formula; symmetry; method; remark; result
epsilon-gallium monoselenide; -; r2SCAN + SOC; -; "intrinsic Saa(600 K) -954 μV K⁻¹; Seebeck coefficient along c at zero doping and T = 600 K 676 μV K⁻¹"
orthorhombic SnGeTe₂; Pnma; HSE06 + SOC; -; "intrinsic Saa(300 K) 515 μV K⁻¹; intrinsic Saa(600 K) 219 μV K⁻¹; intrinsic Saa(900 K) 97 μV K⁻¹"
orthorhombic AuAsTe; Pca2₁; r2SCAN + SOC; The undoped crystal's own electrons and holes change the coefficient by 10 μV/K or more up to 10¹⁸ per cm³ at 600 K and up to 10¹⁹ at 900 K, and the second set's often at heavier doping and lower temperature too. Those values, of which some even have their sign reversed, hang on the gap, and on giving electrons and holes the same relaxation time. r2SCAN usually makes a gap too narrow. HSE06 gives these bands a gap of 0.72 eV; intrinsic Saa(300 K) 26 μV K⁻¹
orthorhombic Sc₂GeS₄; Pnma; HSE06 + SOC; -; Seebeck tensor component Sbb at 900 K without doping 55 μV K⁻¹
rhombohedral VFe₄AlSi₂; R-3m; HSE06 + SOC; -; intrinsic thermopower at 900 K 564 μV K⁻¹
MgP4; P21/c; HSE06 + SOC; -; Seebeck coefficient S of the undoped material at 600 K along the principal axis of lowest conductivity 107 μV K⁻¹
BiInO4; P2/c; HSE06 + SOC; -; "intrinsic Seebeck coefficient along the direction of highest electrical conductivity at 900 K -570 μV K⁻¹; intrinsic thermopower along the second most conductive direction at 900 K -542 μV K⁻¹; Seebeck coefficient S of the undoped material at 900 K along the principal axis of lowest conductivity -528 μV K⁻¹"
orthorhombic Ca₂MgSb₂; Cmc2₁; r2SCAN + SOC; The undoped crystal's own electrons and holes change the coefficient by 10 μV/K or more up to 10¹⁸ per cm³ at 900 K, and the second set's often at heavier doping and lower temperature too. Those values hang on the gap, and on giving electrons and holes the same relaxation time. r2SCAN usually makes a gap too narrow. HSE06 gives these bands a gap of 0.85 eV; "intrinsic Saa(300 K) -969 μV K⁻¹; Seebeck coefficient along c at zero doping and T = 300 K 802 μV K⁻¹"
Y3NTe3; P21/c; r2SCAN + SOC; -; "intrinsic Seebeck coefficient along the direction of highest electrical conductivity at 600 K 650 μV K⁻¹; intrinsic thermopower along the second most conductive direction at 600 K 337 μV K⁻¹; Seebeck coefficient S of the undoped material at 600 K along the principal axis of lowest conductivity 403 μV K⁻¹"
hexagonal ScAl₃C₃; P6₃/mmc; HSE06 + SOC; -; intrinsic thermopower at 900 K -58 μV K⁻¹
tetragonal Ba₂Ca₂Sb₂S; I4/mmm; HSE06 + SOC; -; "intrinsic thermopower at 600 K -109 μV K⁻¹; intrinsic thermopower at 900 K -112 μV K⁻¹"
tetragonal Rh₂UO₆; P4₂/mnm; HSE06 + SOC; The electrons are so heavy that they may hop rather than move in bands, which the calculation assumes; "intrinsic Saa(900 K) 720 μV K⁻¹; Seebeck coefficient along c at zero doping and T = 900 K 1159 μV K⁻¹"